Task: estimate the DFT-r2SCAN result for an O atom (bonded to 2 In and 2 Ga; 3.97 Å from the defect) at an O vacancy (charge +2; the missing O was bonded to 1 In and 2 Ga; nearest metals Ga at 1.7 Å, Ga at 2.3 Å, In at 2.5 Å, Ga at 3.0 Å and Ga at 3.2 Å) in amorphous In-Ga oxide (In:Ga = 1:5) (remark: such values missed their lab check; a learned potential made the glass; the sign means little, as η is near 1).
Answer: ¹⁷O quadrupolar coupling constant C_Q 2.04 MHz and asymmetry parameter of the nuclear quadrupole interaction 0.97